otherwise unpassivated InAs(110) surface, reaction H* + H* → H2(g) (recombinative desorption) at two bonded surface atoms (In-H and As-H), periodic surface cell, 1.57 nm²
functional: transition-state theory on HSE06-D3(BJ)//r²SCAN+rVV10
remark: r2SCAN+rVV10 missed its lab check on barriers
log10 k (k in s⁻¹) at 400 °C: 2.8
log10 k (k in s⁻¹) at 550 °C: 4.7
log10 k (k in s⁻¹) at 700 °C: 6.0

ZrO2:(Ca,W) in the polar Pca2₁ phase, on 3.12% and 3.12% of cation sites respectively, zero stress, single Zr30CaWO64 SQS cell, homogeneous polarization switching with polar and spacer layers interchanged
functional: DFT (PBEsol)
remark: not checked against measurements
switching barrier Eb: 33.8 meV per formula unit
reaction energy of polarization switching, E_final − E_initial, without dopant rearrangement: 0.0 meV per formula unit
c-axis spontaneous polarization, half the polarization change on switching: 53.5 μC cm⁻²

amorphous In-Ga-Zn oxide (In:Ga:Zn = 2:1:1), O atom (bonded to 2 In and 1 Ga at 1.90 to 2.07 Å), defect-free, quenched sample 8
functional: r²SCAN with semicore states
remark: such values missed their lab check; a learned potential made the glass
C_Q(¹⁷O): 4.60 MHz

amorphous phase of In-Ga-Zn-O with 1:2:1 cation stoichiometry, In atom (with a share of the trapped electrons; neighbours O at 2.15, 2.17, 2.25 and 2.30 Å; nearest metal Ga at 2.76 Å; 2.13 Å from the defect) at an O vacancy with one H 3.9 Å away (charge -1; as H on metal; the missing O was bonded to 2 Ga and 1 Zn; the metals nearest to the vacant site are Ga at 1.3 Å, Ga at 2.1 Å, In at 2.1 Å, Ga at 3.3 Å and Ga at 3.4 Å)
functional: LAK on r²SCAN geometries
remark: such values missed their lab check, which had only other elements; a learned potential made the glass; metals trap two of the electrons, and in HSE06 such forms are almost never as stable as charge +1
¹¹⁵In NMR quadrupolar coupling parameter C_Q: 387 MHz
asymmetry parameter of the nuclear quadrupole interaction: 0.84

interstitial N atom just below the stepped (10-15) surface of ruthenium, adsorbate density 9.9 N nm⁻² (10/cell), lowest-energy position of the weakest-bound atom for depths from 2.15 to 4.3 Å, remaining adsorbates on the surface
functional: rev-vdW-DF2
remark: this method missed its lab check on pure metals; reference state: metastable, as a structure with two adatoms bonded lies lower
relative energy (on-surface nitrogen taken as zero): 0.99 eV

Ru2Al3 [I4/mmm], dissolved Mo, rich limits set by the pure elements or spontaneous vacancies, ignoring other compounds
functional: DFT (r2SCAN)
remark: this method missed its lab check; this route is in doubt
activation energy for Ru-vacancy-mediated diffusion at equilibrium under Ru-rich conditions, referenced to the most stable site: 7.71 eV
Al-rich equilibrium activation enthalpy of diffusion via V_Ru, with its most stable site as the zero of energy: 3.64 eV

P on C's site near the interface of SiO2 on the polar faces of 4H-SiC, 1.2 Å into the 4H-SiC from interface 1, the Si face, (0001), of 4H-SiC against SiO2, at a site bonded to 4 Si, Fermi level at the VBM of 4H-SiC, against black P and graphite
functional: HISS
remark: one site in one model; includes a wider rearrangement of the stack; its depth differs with its charge; not checked against measurements
formation energy, charge state -1: 7.29 eV

α-Al2O3 [#167], defect pair of an interstitial H atom and a Zr-on-Al substitution, most stable configuration of each charge state
functional: hybrid DFT (HSE06)
remark: the supercell may bias an open shell's anisotropy; not checked against measurements
biaxial strain coefficient of the formation energy ((001) plane, tensile strain positive) in charge state -1, Fermi energy at the valence-band maximum: -594 meV/%
rate of change of the formation energy with uniaxial-stress tensile strain along [100], q = -1, Fermi energy at the valence band edge, lowest value over orientations: -214 meV/%
max. dE_f/dε over orientations (uniaxial stress ∥ [100], tensile ε > 0, q = -1, EF = E_VBM): -201 meV/%

diamond (C), defect pair of Be on a lattice site and Be on a lattice site, charge +1, spin 1/2, about Cs symmetry, nucleus: C with 3 C at 1.51 to 1.52 Å and 1 Be at 1.80 Å, with the most spin
functional: r²SCAN on HSE06 geometries
remark: in a test radical the isotropic part was over 25% off the all-electron value
A_iso(¹³C): 90.2 MHz
dipolar ¹³C hyperfine coupling constant T (A∥ = a_iso + 2T): 33.2 MHz

m-HfO2, defect pair of an Y-on-Hf substitution and a Sn-on-Hf substitution, charge 0, spin 1/2, about C1 symmetry, nucleus: Hf with 7 O at 2.00 to 2.32 Å, 2.16 Å from the atom with the most spin
functional: hybrid DFT (HSE06)
remark: the isotropic part lacks core polarization
¹⁷⁷Hf Fermi contact hyperfine interaction: -24.7 MHz
axial part (A∥ − A_iso)/2 of the ¹⁷⁷Hf hyperfine tensor: 1.03 MHz

P-4m2 Si3Ge with 7.5×10²⁰ S atoms/cm³ occupying 2.08% of the Si positions, chemically ordered alloy, neutral supercell dopants, site coordinated by 2 Si + 2 Ge, host r2SCAN lattice constants, mm2 site symmetry, SOC neglected
functional: DFT (r2SCAN)
remark: not checked against measurements; another form is close in energy, and other methods may prefer it; its carriers are neither clearly free nor bound
Γ→Z conduction valley energy at fraction 0.33 relative to the conduction band edge (undoped host): 0.189 eV

the reaction SiBrI3* → SiBrI2* + I* on Si-terminated HfSi(210) (axes b < c < a)
functional: harmonic transition-state theory on RPBE//rev-vdW-DF2
remark: it probably has a faster way to split; a reactant or product has no intact minimum
300 °C reverse rate constant per site at unit coverages, log10(k/s⁻¹): 6.3

gaseous NbCl4(NEtMe)⁺, doublet, cation of: tetrachloro(ethylmethylamido)niobium
functional: ωB97X-D3(BJ)
remark: the ion is at best metastable
Hirshfeld atomic charge of Nb: 0.79 e
minimum Hirshfeld charge on a single Cl atom: -0.10 e
most positive Hirshfeld charge on a single Cl atom: -0.02 e
NMeEt ligand charge (Hirshfeld): 0.45 e
unpaired spin population on niobium from Hirshfeld analysis: -0.02
minimum Hirshfeld atomic spin population ρs(Cl): 0.00

Pr-doped m-Hf0.5Zr0.5O2 (P21/c), 18.8 cat% Pr, with 4.69% compensating O vacancies, stress-free, Hf13Zr13Pr6O61 SQS supercell, one configuration
functional: DFT (PBEsol)
εr^S (static, mean): 20.1
smallest principal component of the clamped static dielectric tensor: 17.4
intermediate principal component of the static permittivity tensor (clamped): 20.4
highest principal static relative permittivity at constant strain: 22.5

surface reaction Al(C2H5)3* + ZrCl4* → Al(C2H5)3Cl* + ZrCl3* on Al-terminated D0_23-ZrAl3(110)
functional: harmonic transition-state theory on RPBE//rev-vdW-DF2
remark: further bonds break past the saddle
common logarithm of the rate constant of the forward reaction in s⁻¹ per site, at 200 °C and unit coverages: -1.9
common logarithm of the rate constant of the forward reaction in s⁻¹ per site, at 300 °C and unit coverages: 0.8
common logarithm of the rate constant of the forward reaction in s⁻¹ per site, at 400 °C and unit coverages: 2.6
300 °C reverse rate constant per site at unit coverages, log10(k/s⁻¹): 2.8

single Na adatom on clean AlN(10-10)
functional: r²SCAN+rVV10
adatom–N bond length (shortest) at the most stable site: 2.50 Å
Δz from the clean surface's topmost atom, at the most stable binding site: 1.90 Å
Bader partial charge at the energetically preferred site: 0.81 e
Hirshfeld spin moment (absolute value) of the adsorbed atom at its global-minimum adsorption site: 0.22 μB

homogeneous gas-phase protolytic reaction between RhClI2 and HI producing RhI3 and HCl
functional: ωB97M-V//ωB97X-D3(BJ)
remark: this method missed its lab check on transition metals' reaction enthalpies; a ground state's spin is unsure
ΔH of reaction at 298 K: -48.9 kJ/mol
Gibbs free energy change for the reaction at 100 °C and 1 bar: -42.6 kJ/mol
Gibbs free energy change for the reaction at 200 °C and 1 bar: -40.8 kJ/mol
Gibbs free energy change for the reaction at 300 °C and 1 bar: -39.0 kJ/mol
Gibbs free energy change for the reaction at 400 °C and 1 bar: -37.1 kJ/mol

a-GaZnO (Ga:Zn = 2:1), Ga atom (bonded to 5 O; to 4 O without the defect; 2.52 Å from the defect) at interstitial H (charge -1; as a hydroxyl; nearest metals Ga at 2.3 Å, Zn at 2.4 Å, Ga at 2.5 Å, Ga at 2.5 Å and Zn at 2.7 Å)
functional: LAK on r²SCAN geometries
remark: such values missed their lab check; a learned potential made the glass; metals trap two of the electrons; includes a lasting rearrangement of the glass
⁷¹Ga C_Q: -16.0 MHz

zircon-type HfSiO4, vanadium-on-Hf substitution, chemical potentials referenced to the elemental phases
functional: r²SCAN with HSE06 band edges
remark: not checked against measurements
formation energy with the Fermi level at midgap: 4.93 eV
defect charge state q (EF at midgap): -1 e

borosilicate glass with an atomic ratio B:Si = 4:15 (modeled as Si30B8O72), reaction Si-O + H2 → Si-H + H-O of one molecule with one Si-O bond, cleavage of one 1.62 Å bond chosen for a low-lying transition state, between an attacked Si bonded to 4 O and a leaving O bonded to 1 B and 1 Si with a bond angle of 136°
functional: PBE0-D3(BJ) on r²SCAN+rVV10 geometries
remark: the glass is a bond-switching model
computed Γ-point band gap of the cell before the molecule is introduced: 8.24 eV
computed Eg(Γ) of the cell in the reactant complex: 8.30 eV
computed Γ-point band gap of the cell at the transition state: 7.44 eV
computed Eg (supercell, Γ, product state): 8.33 eV

clean β-Si3N4(0001) surface, band of the antisymmetric Si-N stretch of N bonded to three Si (mixed with the skeletal bend at Si bonded to three C and N; the higher in wavenumber of 2 such; one mode per cell) at the reacting site after the step SiMe3(NMe2) → SiMe3* + NMe2*, supercell cross-section 1.5 nm²
functional: DFT (PBEsol)
remark: the product may have lower forms
mean bond length ⟨r⟩ of the stretching bonds: 1.754 Å

zinc-blende InP, O-on-P substitution, charge 0, Td symmetry, local vibrational mode: the only one, 3-fold degenerate, in a phonon gap
functional: RPBE at r²SCAN's lattice
remark: its lab check passed, but had no case like this; may depend on the cell's size and k-points
wave number within the harmonic approximation: 255 cm-1

MgO [#225], Re-on-Mg substitution, spin magnetic moments of 2 and 3 μB in charge states +3 and +2, respectively
functional: DD-r²SCAN
remark: such values missed their lab check
vertical emission energy for radiative electron capture at charge state +3: 5.49 eV
vertical optical transition energy for electron ionization at q = +2: 8.04 eV
photon energy of vertical emission on hole capture at charge +2, if radiative: 0.58 eV
vertical optical transition energy for hole ionization at q = +3: 3.14 eV

MoN [#62], migration of the Be interstitial, axes b < c < a
functional: DFT (r2SCAN)
beryllium Bader net charge in the minimum-energy state: 1.61 e
magnetic moment of Be in the lowest-energy state: 0 μB
defect-induced volume change upon relaxation, lowest-energy state: 6.6 Å³
nearest beryllium-nitrogen separation in the lowest-energy state: 1.65 Å

V2N [P-31m], Hf on V's site
functional: optB86b-vdW on r²SCAN geometries
remark: not checked against measurements
dissolution energy of Hf with elemental bulk Hf and V as reference states: 0.35 eV

aqueous cleavage of the Hf-N bond of Hf(NH2)3-NHHf(NH2)3 (a cluster model of a nitrogen-rich nitride of Hf) by HF2⁻, explicit solvation by 3 further H2O, 1 mol dm⁻³ etchant, mechanism in which the metal first coordinates the new ligand
functional: PBE0-D3(BJ)/SMD//B3LYP-D4
remark: this method missed its lab check; includes the metal's uptake of water; the metal may hold too few waters; forms with a further bridge, which can be much lower, were left out
TS2 free energy referenced to the free reactants (H-transfer step, T = 25 °C): -358.7 kJ/mol
Gibbs energy of the third activated complex (Hf-F bond forming) minus the summed Gibbs energies of the individual reactants at 25 °C: -328.7 kJ/mol

Al3Sc [#221], randomly distributed substitutional Re on Al sites, 2.9 defects per 100 lattice sites, i.e. 4% of the Al sublattice
functional: DFT (PBEsol)
density: 3.56 g cm⁻³
volumetric strain with respect to the ideal crystal with an equal number of sites (error bar of at least 0.5 percentage points): -0.6 %

LiF (100) surface, ligand transfer F* + Si(CH3)4 → CH3* + SiF(CH3)3, which hands CH3 to a top Li atom (originally bonded to 5 F), 1.18 nm^2 surface supercell
functional: r²SCAN+rVV10
zero-point correction to the activation barrier from the adsorbed state: -0.09 eV
zero-point vibrational energy correction to the TS energy, with separated reactants as the zero of energy: -0.08 eV
ZPE contribution to the adsorption energy of the unreacted adsorbed state: 0.01 eV
ZPE(separated products) − ZPE(separated reactants): -0.05 eV

ZnO(0001) (wurtzite, hydroxylated, 5.6 bridging OH/nm²), surface O atom (bonded to 3 Zn, and to In of the adsorbate; 0.1 Å below the adsorbate-free surface's top heavy atom) beside the adsorbed product of the step O-H* + InEt3 → O-InEt2* + C2H6, surface coverage 0.92 nm⁻²
functional: r²SCAN+rVV10
remark: the slab has an unscreened polarization field; the product may have lower forms
min. O-Zn bond distance: 2.04 Å
largest bond length d(O–Zn): 2.17 Å
d(O–In_ads): 2.12 Å

silanol-terminated SiO2 (α-cristobalite, (101) face) with 4.9 single ≡Si–OH sites per nm², surface O atom (bonded to H and Si, and to Al of the adsorbate; 0.1 Å above the adsorbate-free surface's top heavy atom) beside intact adsorbed Al(NEt2)3, surface coverage 0.61 nm⁻²
functional: r²SCAN on r²SCAN+rVV10 geometries
remark: at best metastable, as a reacted form is lower
Bader atomic charge q(O) in the electronic ground state: -1.53 e
q_Bader(O) with the core hole (hole charge included): -0.98 e

adsorbate-free rutile-type TiO2(110), ordered monolayer of the amine C4H11N (R-NH2 → RNH2*, R = butyl), packing density 5.23 molecules/nm², 2 per supercell
functional: rev-vdW-DF2
remark: this kind of calculation missed its lab check; sensitive to the slab's thickness; such changes were mostly too negative; not every molecule is bonded to the surface
change in work function after coating, taken as the vacuum-level step with band bending neglected: -1.81 eV

gaseous GeMe3(acac), name: (acetylacetonato)trimethylgermane
functional: binary-encounter-Bethe (BEB) theory on G0W0 levels//ωB97X-D3(BJ)
remark: this method missed its lab check
maximum total electron ionization cross section σ_max: 29.4 Å²